crystal & symmetry & method & mixing energy relative to AlB₃Sb₄ and AlB₃As₄ in the P4̄3m structure [meV per atom] \\
\hline
orthorhombic AlB₃Sb₂As₂ & Cmm2 & PBEsol & 45.84 \\